amorphous In-Zn oxide (In:Zn = 2:1), In atom (with a share of the trapped electrons; neighbours O at 2.06, 2.14 and 2.16 Å; nearest metal Zn at 2.99 Å; 1.23 Å from the defect) at an O vacancy (charge 0; the missing O was bonded to 3 In and 1 Zn; nearest metals In at 1.2 Å, In at 2.2 Å, In at 2.4 Å, Zn at 2.6 Å and In at 3.6 Å)
functional: r²SCAN
remark: a learned potential made the glass; it may ionize in a larger cell
excess s-electron population in the atomic sphere over that of the same atom in the absence of the defect: 0.18

amorphous multicomponent oxide with In, Ga and Zn cations in a mole ratio of 1:1:4, In atom (with a share of the trapped electrons; neighbours O at 2.13, 2.13 and 2.18 Å; nearest metal Ga at 2.65 Å; 3.42 Å from the defect) at interstitial H (charge -1; as a hydroxyl; nearest metals Zn at 2.5 Å, Zn at 2.7 Å, Zn at 2.8 Å, Zn at 2.8 Å and Ga at 3.0 Å)
functional: r²SCAN
remark: a learned potential made the glass; metals trap two of the electrons, and in HSE06 such forms are almost never as stable as charge +1
excess s-electron population in the atomic sphere over that of the same atom in the absence of the defect: 0.14

amorphous Ga-Zn oxide (Ga:Zn = 2:1), Zn atom (with a share of the trapped electrons; neighbours O at 1.96, 2.00 and 2.05 Å; nearest metal Ga at 2.49 Å; 1.58 Å from the defect) at an O vacancy (charge 0; the missing O was bonded to 2 Ga and 1 Zn; nearest metals Ga at 1.5 Å, Ga at 1.6 Å, Zn at 1.6 Å, Zn at 3.7 Å and Ga at 3.8 Å)
functional: r²SCAN
remark: a learned potential made the glass
excess s-electron population in the atomic sphere over that of the same atom in the absence of the defect: 0.05

amorphous multicomponent oxide with In, Ga and Zn cations in a mole ratio of 1:2:1, In atom (with a share of the trapped electrons; neighbours O at 2.12 and 2.40 Å; nearest metal Zn at 3.06 Å; 2.96 Å from the defect) at interstitial H (charge -1; as a hydroxyl; nearest metals Ga at 2.4 Å, Zn at 2.6 Å, In at 3.0 Å, Ga at 3.1 Å and Ga at 3.5 Å)
functional: r²SCAN
remark: a learned potential made the glass; it may ionize in a larger cell; metals trap two of the electrons, and in HSE06 such forms are almost never as stable as charge +1
excess s-electron population in the atomic sphere over that of the same atom in the absence of the defect: 0.35

a-In-Ga-O (cation ratio In:Ga = 1:2), Ga atom (with a share of the trapped electrons; neighbours O at 1.84, 1.92 and 1.93 Å; nearest metal In at 2.60 Å; 3.58 Å from the defect) at interstitial H (charge -1; as a hydroxyl; nearest metals Ga at 2.4 Å, Ga at 2.5 Å, Ga at 2.6 Å, Ga at 2.6 Å and In at 2.8 Å)
functional: r²SCAN
remark: a learned potential made the glass; metals trap two of the electrons, and in HSE06 such forms are almost never as stable as charge +1; includes a lasting rearrangement of the glass
excess s-electron population in the atomic sphere over that of the same atom in the absence of the defect: 0.09

a-In₂O₃, In atom (with a share of the trapped electrons; neighbours O at 2.09, 2.14, 2.21 and 2.22 Å; nearest metal In at 3.16 Å; 4.34 Å from the defect) at interstitial H (charge -1; as a hydroxyl; nearest metals In at 2.5 Å, In at 2.7 Å, In at 2.8 Å, In at 2.9 Å and In at 2.9 Å)
functional: r²SCAN
remark: a learned potential made the glass; it may ionize in a larger cell; metals trap two of the electrons, and in HSE06 such forms are almost never as stable as charge +1; includes a lasting rearrangement of the glass
excess s-electron population in the atomic sphere over that of the same atom in the absence of the defect: 0.09

a-In-Ga-O (cation ratio In:Ga = 1:5), Ga atom (with a share of the trapped electrons; neighbours O at 1.88, 1.92 and 1.97 Å; nearest metal In at 2.64 Å; 1.49 Å from the defect) at an O vacancy (charge 0; the missing O was bonded to 1 In and 2 Ga; nearest metals In at 1.4 Å, Ga at 1.5 Å, Ga at 2.5 Å, In at 3.4 Å and Ga at 3.6 Å)
functional: r²SCAN
remark: a learned potential made the glass
excess s-electron population in the atomic sphere over that of the same atom in the absence of the defect: 0.08

amorphous multicomponent oxide with In, Ga and Zn cations in a mole ratio of 2:3:1, In atom (with a share of the trapped electrons; neighbours O at 2.18, 2.20, 2.28, 2.45 and 2.45 Å; nearest metal Ga at 2.65 Å; 4.14 Å from the defect) at interstitial H (charge -1; as a hydroxyl; nearest metals Ga at 2.4 Å, Zn at 2.6 Å, In at 2.8 Å, Ga at 3.0 Å and Ga at 3.1 Å)
functional: r²SCAN
remark: a learned potential made the glass; metals trap two of the electrons, and in HSE06 such forms are almost never as stable as charge +1; includes a lasting rearrangement of the glass
excess s-electron population in the atomic sphere over that of the same atom in the absence of the defect: 0.11

amorphous multicomponent oxide with In, Ga and Zn cations in a mole ratio of 1:4:1, Ga atom (with a share of the trapped electrons; neighbours O at 1.87, 1.94 and 1.95 Å; nearest metal Ga at 2.46 Å; 1.35 Å from the defect) at an O vacancy (charge 0; the missing O was bonded to 3 Ga; nearest metals Ga at 1.4 Å, Ga at 1.7 Å, Ga at 2.0 Å, Ga at 3.3 Å and Ga at 3.7 Å)
functional: r²SCAN
remark: a learned potential made the glass; includes a lasting rearrangement of the glass
excess s-electron population in the atomic sphere over that of the same atom in the absence of the defect: 0.07

amorphous multicomponent oxide with In, Ga and Zn cations in a mole ratio of 4:2:3, In atom (with a share of the trapped electrons; neighbours O at 2.14, 2.15 and 2.24 Å; nearest metal Zn at 2.52 Å; 1.83 Å from the defect) at an O vacancy with one H 2.7 Å away (charge -1; as H on metal; the missing O was bonded to 1 In, 1 Ga and 1 Zn; the metals nearest to the vacant site are Zn at 1.8 Å, In at 1.8 Å, In at 2.8 Å, In at 2.9 Å and Ga at 3.1 Å)
functional: r²SCAN
remark: a learned potential made the glass; metals trap two of the electrons, and in HSE06 such forms are almost never as stable as charge +1
excess s-electron population in the atomic sphere over that of the same atom in the absence of the defect: 0.22

amorphous In-Zn oxide (In:Zn = 1:2), In atom (with a share of the trapped electrons; neighbours O at 2.11, 2.16 and 2.39 Å; nearest metal In at 3.10 Å; 3.88 Å from the defect) at an O vacancy holding one H (charge -1; as H on metal; the missing O was bonded to 2 In and 2 Zn; nearest metals Zn at 1.9 Å, In at 2.1 Å, Zn at 2.4 Å, In at 2.5 Å and Zn at 2.9 Å)
functional: r²SCAN
remark: a learned potential made the glass; it may ionize in a larger cell; metals trap two of the electrons, and in HSE06 such forms are almost never as stable as charge +1; includes a lasting rearrangement of the glass
excess s-electron population in the atomic sphere over that of the same atom in the absence of the defect: 0.19

amorphous multicomponent oxide with In, Ga and Zn cations in a mole ratio of 5:1:6, In atom (with a share of the trapped electrons; neighbours O at 2.11, 2.12 and 2.23 Å; H at 1.80 Å; nearest metal In at 2.99 Å; 1.53 Å from the defect) at an O vacancy holding one H (charge -1; as H on metal; the missing O was bonded to 4 In; nearest metals In at 1.5 Å, In at 2.1 Å, In at 2.2 Å, In at 2.5 Å and Zn at 3.7 Å)
functional: r²SCAN
remark: a learned potential made the glass; it may ionize in a larger cell; metals trap two of the electrons, and in HSE06 such forms are almost never as stable as charge +1
excess s-electron population in the atomic sphere over that of the same atom in the absence of the defect: 0.05

amorphous multicomponent oxide with In, Ga and Zn cations in a mole ratio of 3:1:1, Ga atom (with a share of the trapped electrons; neighbours O at 1.84, 1.84 and 1.89 Å; nearest metal In at 2.74 Å; 1.67 Å from the defect) at an O vacancy with one H 3.6 Å away (charge -1; as H on metal; the missing O was bonded to 3 In; the metals nearest to the vacant site are Ga at 1.7 Å, In at 1.7 Å, In at 2.3 Å, In at 3.1 Å and In at 3.1 Å)
functional: r²SCAN
remark: a learned potential made the glass; it may ionize in a larger cell; metals trap two of the electrons, and in HSE06 such forms are almost never as stable as charge +1
excess s-electron population in the atomic sphere over that of the same atom in the absence of the defect: 0.06

amorphous multicomponent oxide with In, Ga and Zn cations in a mole ratio of 2:1:1, In atom (with a share of the trapped electrons; neighbours O at 2.11, 2.12, 2.13 and 2.18 Å; nearest metal Zn at 2.83 Å; 2.09 Å from the defect) at an O vacancy (charge 0; the missing O was bonded to 3 In and 1 Zn; nearest metals Zn at 1.5 Å, In at 2.1 Å, In at 2.1 Å, In at 2.6 Å and In at 3.5 Å)
functional: r²SCAN
remark: a learned potential made the glass; it may ionize in a larger cell
excess s-electron population in the atomic sphere over that of the same atom in the absence of the defect: 0.08

a-Ga-Zn-O (cation ratio Ga:Zn = 5:1), Ga atom (with a share of the trapped electrons; neighbours O at 1.94, 1.96 and 1.99 Å; nearest metal Zn at 2.49 Å; 2.6 Å from the defect) at interstitial H (charge -1; as a hydroxyl; nearest metals Ga at 2.4 Å, Ga at 2.5 Å, Ga at 2.5 Å, Ga at 2.6 Å and Zn at 2.6 Å)
functional: r²SCAN
remark: a learned potential made the glass; metals trap two of the electrons; includes a lasting rearrangement of the glass
excess s-electron population in the atomic sphere over that of the same atom in the absence of the defect: 0.15

amorphous In-Zn oxide (In:Zn = 1:5), In atom (with a share of the trapped electrons; neighbours O at 2.16, 2.17 and 2.21 Å; nearest metal Zn at 2.77 Å; 1.7 Å from the defect) at an O vacancy (charge 0; the missing O was bonded to 2 In and 2 Zn; nearest metals In at 1.7 Å, Zn at 1.9 Å, Zn at 2.1 Å, In at 2.9 Å and Zn at 3.2 Å)
functional: r²SCAN
remark: a learned potential made the glass; it may ionize in a larger cell
excess s-electron population in the atomic sphere over that of the same atom in the absence of the defect: 0.17

amorphous In-Ga-Zn oxide (In:Ga:Zn = 1:3:2), Zn atom (with a share of the trapped electrons; neighbours O at 1.99, 2.00 and 2.11 Å; nearest metal Ga at 2.37 Å; 1.74 Å from the defect) at an O vacancy holding one H (charge -1; as H on metal; the missing O was bonded to 2 Ga and 1 Zn; nearest metals Ga at 1.6 Å, Zn at 1.7 Å, Ga at 1.9 Å, Ga at 2.9 Å and Zn at 3.4 Å)
functional: r²SCAN
remark: a learned potential made the glass; it may ionize in a larger cell; metals trap two of the electrons, and in HSE06 such forms are almost never as stable as charge +1
excess s-electron population in the atomic sphere over that of the same atom in the absence of the defect: 0.10

amorphous multicomponent oxide with In, Ga and Zn cations in a mole ratio of 1:1:2, Zn atom (with a share of the trapped electrons; neighbours O at 1.97, 2.01 and 2.49 Å; nearest metal Ga at 2.58 Å; 1.67 Å from the defect) at an O vacancy with one H 2.2 Å away (charge -1; as H on metal; the missing O was bonded to 2 Ga and 1 Zn; the metals nearest to the vacant site are Ga at 1.6 Å, Zn at 1.7 Å, Ga at 2.7 Å, Zn at 3.1 Å and Zn at 3.2 Å)
functional: r²SCAN
remark: a learned potential made the glass; metals trap two of the electrons, and in HSE06 such forms are almost never as stable as charge +1; includes a lasting rearrangement of the glass
excess s-electron population in the atomic sphere over that of the same atom in the absence of the defect: 0.07

a-In-Ga-O (cation ratio In:Ga = 3:1), In atom (with a share of the trapped electrons; neighbours O at 2.04, 2.10, 2.12, 2.24 and 2.37 Å; nearest metal Ga at 3.12 Å; 2.25 Å from the defect) at an O vacancy (charge 0; the missing O was bonded to 2 In and 2 Ga; nearest metals Ga at 1.7 Å, In at 2.3 Å, Ga at 2.4 Å, In at 2.5 Å and Ga at 3.5 Å)
functional: r²SCAN
remark: a learned potential made the glass; the structure isn't a minimum in HSE06; it may ionize in a larger cell
excess s-electron population in the atomic sphere over that of the same atom in the absence of the defect: 0.06

amorphous In-Ga oxide (In:Ga = 1:1), Ga atom (with a share of the trapped electrons; neighbours O at 1.84, 1.92 and 1.96 Å; nearest metal In at 2.62 Å; 1.5 Å from the defect) at an O vacancy holding one H (charge -1; as H on metal; the missing O was bonded to 2 In and 1 Ga; nearest metals Ga at 1.5 Å, In at 1.8 Å, In at 2.3 Å, Ga at 3.0 Å and Ga at 3.3 Å)
functional: r²SCAN
remark: a learned potential made the glass; it may ionize in a larger cell; metals trap two of the electrons, and in HSE06 such forms are almost never as stable as charge +1
excess s-electron population in the atomic sphere over that of the same atom in the absence of the defect: 0.06

a-Ga-Zn-O (cation ratio Ga:Zn = 1:1), Ga atom (with a share of the trapped electrons; neighbours O at 1.85, 1.92 and 1.94 Å; nearest metal Zn at 2.43 Å; 1.47 Å from the defect) at an O vacancy with one H 2.8 Å away (charge -1; as H on metal; the missing O was bonded to 2 Ga and 1 Zn; the metals nearest to the vacant site are Ga at 1.5 Å, Zn at 1.9 Å, Ga at 2.1 Å, Zn at 3.3 Å and Ga at 3.4 Å)
functional: r²SCAN
remark: a learned potential made the glass; metals trap two of the electrons
excess s-electron population in the atomic sphere over that of the same atom in the absence of the defect: 0.10

amorphous multicomponent oxide with In, Ga and Zn cations in a mole ratio of 3:1:2, In atom (with a share of the trapped electrons; neighbours O at 2.16, 2.23, 2.27, 2.28 and 2.36 Å; nearest metal In at 3.05 Å; 1.74 Å from the defect) at an O vacancy with one H 2.0 Å away (charge -1; as H on metal; the missing O was bonded to 3 In; the metals nearest to the vacant site are In at 1.7 Å, In at 1.7 Å, In at 2.2 Å, Ga at 3.6 Å and Ga at 3.6 Å)
functional: r²SCAN
remark: a learned potential made the glass; metals trap two of the electrons, and in HSE06 such forms are almost never as stable as charge +1
excess s-electron population in the atomic sphere over that of the same atom in the absence of the defect: 0.08